1. pristine Mo(110), surface Mo atom (bonded to 10 Mo, and to I of the adsorbate; level with the adsorbate-free surface's top heavy atom; one of 6 alike) beside intact adsorbed HfI4, coverage 0.89 per nm²: r2SCAN+rVV10 (remark: partly dissociated, with a bond stretched by over 18%) shortest Mo–Mo bond 2.65 Å, maximum bond distance r_max(Mo–Mo) 3.17 Å, Mo–I bond length to the adsorbate 2.92 Å